Calculated properties

crystal  symmetry  case  theory  distance between the Ta-Al neighbours that the load stretches most (at 0% biaxial strain) [Å]  distance between the Ta-Al neighbours that the load stretches most (at 0.8% biaxial strain) [Å]  distance between the Ta-Al neighbours that the load stretches most (at 2% biaxial strain) [Å]  distance between the Ta-Al neighbours that the load stretches most (at 4% biaxial strain) [Å]  distance between the Ta-Al neighbours that the load stretches most (at 6% biaxial strain) [Å]  distance between the Ta-Al neighbours that the load stretches most (at 8% biaxial strain) [Å]
TaAl$_3$  I4/mmm  D0₂₂ structure, equibiaxial tension in (001), normal direction relaxed  r2SCAN  2.710  2.732  2.764  2.819  2.873  2.927